Calculated properties

Crystal  Symmetry  Case  Functional  Remark  Calculated band gap [eV]  expt.
FeRhPd  P4/nmm  -  HSE12  -  0.0  -
Zr<sub>5</sub>C<sub>4</sub>  R-3m  (10-11)-oriented surface, 5.7 Å thin film  DFT-HSE06  -  0.0  -
Ti3Ga  Pm-3m  -  HISS  -  0.0  -
Na<sub>3</sub>CrO<sub>4</sub>  I-42m  (100)-oriented surface, 5.0 Å thin film  DFT-r2SCAN  -  0.6  -
Na<sub>2</sub>Li<sub>2</sub>HfO<sub>4</sub>  C2/m  (001)-oriented surface, 12.2 Å thin film  DFT-HSE06  -  4.3  -
PdGaAl  I4mm  (100)-oriented surface, 8.3 Å thin film  DFT-r2SCAN  -  0.0  -
Hf<sub>2</sub>S<sub>3</sub>Te  C2/m  atomically thin sheet, thickness 1 layer  HISS+SOC  -  0.7  -
Al<sub>2</sub>Te<sub>3</sub>  R-3  -  DFT-HSE06  -  0.5  Al2Te3 (phase not stated): band gap 2.5 eV
Sc<sub>3</sub>Ru<sub>2</sub>Pt  P4/mmm  (101)-oriented surface, 12.2 Å thin film  DFT-HSE06  -  0.0  -
Ba<sub>2</sub>Pd<sub>6</sub>CuP  R-3m  (10-10)-oriented surface, 7.8 Å thin film  DFT-r2SCAN  -  0.0  -
RhSnTe  P2<sub>1</sub>/c  (001)-oriented surface, 12.0 Å thin film  HISS+SOC  -  0.0  -
Ni<sub>2</sub>GeSi  Pmc2<sub>1</sub>  (010)-oriented surface, 5.6 Å thin film  DFT-PBEsol  -  0.0  -
KAgF5  -  (100) film, about 13 Å thick (on the ordered crystal's own axes), with Br for the outermost F  DFT-PBEsol  -  0.0  -
Li3UO4  I4/mmm  (100) surface, 6.7 Å film  DFT-HSE06  doubtful: the result may owe much to the strain of another method's geometry  1.2  -
HfNbSn  I4/mmm  (001)-oriented surface, 7.6 Å thin film  DFT-PBEsol  -  0.0  -
Ni<sub>4</sub>Zn  R-3m  (10-11)-oriented surface, 8.6 Å thin film  DFT-HSE06  -  0.0  -
Rh<sub>3</sub>Cu  R-3m  -  r2SCAN-L  -  0.0  -
Mn2YGeSi  -  thin (100)-oriented layer, ca. 8 Å thick, outermost manganese exchanged for rhenium  DFT (LDA)  -  0.0  -
Rb<sub>3</sub>CoH<sub>6</sub>  Fm-3m  -  DFT-HSE06  -  4.4  -
Cd<sub>10</sub>S<sub>2</sub>Te<sub>3</sub>Se<sub>5</sub>  Pm  -  DFT-HSE06  -  1.2  -
SnGeBi<sub>4</sub>Te<sub>8</sub>  Cm  atomically thin sheet, thickness 1 layer  HSE06@PBE  -  0.5  -
V6CrMo4In  Imm2  -  DFT-PBEsol  -  0.0  -
HgZn<sub>2</sub>S<sub>2</sub>Se  R3m  (11-20)-oriented surface, 7.9 Å thin film  HISS  -  2.7  -
In<sub>2</sub>S<sub>5</sub>  C2/m  -  HSE06+D3  -  1.9  -